Computed values

Sc3Mn4Fe14In4Sn14 (Cmmm) / DFT (r2SCAN) / maximum atomic magnetic moment μ_max: 3.43 Bohr magnetons / net magnetization: 0.00 T / magnitude of the spin polarization at the Fermi level: 0.00 % / FM stabilisation energy against the most favourable competing order: -9 meV per magnetic atom
stannite CZSiS (I-42m), interstitial H atom (H_i) / the study of a defect (r²SCAN, against HSE06's band edges) / ΔE_f of the defect at midgap under optimal growth conditions for its formation: 2.09 eV